Computed values

BaBiSe3 (space group C2/m) / WC (remark: doubtful: it includes the strain energy of another functional's geometry) / E_f -1.0 eV per atom
Ti2MoAl5 (space group Pmmm) / r²SCAN / E_f -0.4 eV per atom
YAuSn (space group P6_3mc) / SCAN+rVV10 / E_f -1.1 eV per atom
VCu3 (space group Fm-3m) / optPBE-vdW / E_f 0.2 eV per atom
GaP (gallium phosphide) (space group P6_3/mmc) / rSCAN / E_f 0.0 eV per atom; vs experiment: GaP (F-43m): formation enthalpy = -103.8 kJ/mol (from red phosphorus)
Zr6PtBiSb (space group P-6) / rev-vdW-DF2 (remark: doubtful: it includes the strain energy of another functional's geometry) / E_f -0.6 eV per atom
TlInCl2F4 (space group C2/m) / PET-MAD-S 1.6 (machine-learned potential) / E_f -1.9 eV per atom
HfTi3S3Se5 (space group P3m1) / LDA (remark: doubtful: it includes the strain energy of another functional's geometry) / E_f -1.3 eV per atom
MgPbSn2Te4 (space group P2/m) / r²SCAN / E_f -0.5 eV per atom
Ta2C (tantalum hemicarbide) (space group Fd-3m) / GGA-PBEsol / E_f -0.5 eV per atom; vs experiment: Ta2C (cph metal sublattice): formation enthalpy = -210 kJ/mol (298 K)
Pd10ZnHg (space group C2/m) / LDA (remark: doubtful: it includes the strain energy of another functional's geometry) / E_f -0.2 eV per atom
Hf2Sn2Te3S5 (space group P1) / PET-OMat-S (machine-learned potential) (remark: doubtful: it includes the strain energy of another functional's geometry) / E_f -0.7 eV per atom
Zr2Al (space group P-62m) / r2SCAN+rVV10 / E_f -0.3 eV per atom
Mg4Te3O (space group P-43m) / rVV10 / E_f -1.2 eV per atom
CaBeSe2 (space group I-42d) / LDA / E_f -1.3 eV per atom
FeNi7 (space group Fm-3m) / LAK (remark: doubtful: it includes the strain energy of another functional's geometry) / E_f 0.0 eV per atom